According to r²SCAN, an Y dopant on a Mg site (site 2 of 2) in Mg2CdZn3O6 (Cm, #8) (site fraction 1/6) has a lattice parameter along the a axis of 12.13 Å, a lattice parameter b of 3.351 Å, a unit-cell parameter c of 7.845 Å, an average distance from the dopant site to its 4 nearest neighbors of 2.138 Å and a relative change in mean atomic volume of 3.203 %.